Calculated properties

Q: What does r²SCAN give for tetragonal CuK4CsO2Se (P4/mmm) (under uniaxial strain of +0.75% in the [001] direction)?
A: The static relative permittivity is 8.

Q: What does HSE06 give for ZnInGaTe2S2 (P1)?
A: The calculated band gap is 1.9 eV.

Task: estimate the LDA result for monoclinic Cd2Ba4Sb3P (Cm) (at the lattice parameters of Ba4Zn2Sb3P).
Answer: calculated band gap 0.4 eV

Task: estimate the MEAM (force field) result for AlN (F-43m) (-3% uniaxial strain along [110]).
Answer: ΔE vs. the undeformed cell 6.530 meV per atom and uniaxial stress (tension positive) -7.041 GPa

Task: estimate the rVV10 result for tetragonal In2AuSbTe2 (I-4m2).
Answer: bulk modulus B_0 40 GPa

Q: What does PBEsol give for monoclinic SrP3 (C2/m)?
A: The V/N is 22 Å³ per atom.

Q: What does HSE06 give for cubic WCo (Pm-3m) (remark: not the ground state)?
A: The V/N is 14 Å³ per atom.

Task: estimate the r²SCAN result for ScIn2N3 (Imm2).
Answer: CBM effective mass 0.26 m_e

Q: What does PBEsol give for tetragonal MnNb5 (P4/mmm)?
A: The N(E) within ~0.4 eV of E_F is 0.991 states/eV per atom.

Q: What does DD-r2SCANH give for monoclinic SrOCl (C2/m) (at the lattice parameters of CaOCl)?
A: The calculated band gap is 7.2 eV.

Task: estimate the PBEsol result for orthorhombic Au2Ru2MoTa (Amm2).
Answer: V/N 16 Å³ per atom

Task: estimate the r²SCAN result for tetragonal HfGeO4 (I4_1/a) ((001) in-plane biaxial strain of -1.2%).
Answer: wavenumber of the lowest-lying optical phonon at the Brillouin zone centre (negative if imaginary) 145.1 cm^-1, average electronic part of the relative permittivity 4.311, polarization-averaged long-wavelength refractive index 2.076 and optical anisotropy Δn (n_e − n_o) -0.049